Computed values

According to r²SCAN+rVV10, bis(1-dimethylamino-2-methyl-2-propoxo)tin adsorbed on α-cristobalite SiO2(101) with 4.9 single silanols per nm² (adsorbed without dissociation, 0.61/nm²) (remark: partly dissociated, with a bond stretched by over 18%) has a length of the shortest O-H···O H-bond, measured from the surface H atom to the acceptor of 1.50 angstrom, a largest change in d(Sn–N) from the free to the adsorbed molecule of 1.969 angstrom, a largest change in d(Sn–O) from the free to the adsorbed molecule of 0.024 angstrom and a largest change in d(C–O) from the free to the adsorbed molecule of 0.021 angstrom.